DFT results

Calculations on hexagonal Zn2N (zinc nitride) [P-6m2, No. 187] with r²SCAN yield a ΔH_f of 0.01 eV atom⁻¹.
Calculations on orthorhombic Mn2CrSbS6 [Imma, No. 74] with r2SCAN+rVV10 (remark: the magnetic order is undecided) yield a total magnetic moment per atom of 0.68 μB/atom.
Calculations on rhombohedral Li6MgNiCr6O14 [R-3, No. 148] with r2SCAN+U yield a mean atomic volume of 8.8 Å³/atom.
Calculations on monoclinic Fe21Ga7O40 (iron gallium oxide) [C2, No. 5] with r2SCAN+U yield a largest atom-resolved magnetic moment of 3.94 Bohr magnetons, a J_s of 0.81 T and an energy of the lowest non-ferromagnetic order relative to the ferromagnetic state of -156 meV per magnetic atom.